Calculated properties

- low-density amorphous InGaZnO₄ (4.75 g/cm³), O atom (bonded to 1 In, 1 Ga and 1 Zn; 3.31 Å from the defect) at an O vacancy holding one H (charge +1; as H on metal; the missing O was bonded to 2 In and 1 Ga; nearest metals Ga at 1.9 Å, In at 2.4 Å, In at 2.9 Å, Zn at 3.3 Å and Zn at 4.0 Å): LAK on r2SCAN geometries (remark: such values missed their lab check; a learned potential made the glass) C_Q (e²qQ/h) of ¹⁷O 5.26 MHz